At the r2SCAN level, Ba2La2ZnW2O12 (space group R-3) shows a G-modulus of 53 GPa and a Young's modulus of 138 GPa.
At the r2SCAN level, PbGd2Se4 (space group P2/m) shows a G-modulus of 27 GPa and a Young's modulus of 68 GPa.
At the r2SCAN level, Ni4Ir (space group I4/m) shows a G-modulus of 106 GPa and a Young's modulus of 276 GPa.
At the r2SCAN level, SmNiSi3 (space group Cmmm) shows a G-modulus of 93 GPa and a Young's modulus of 224 GPa.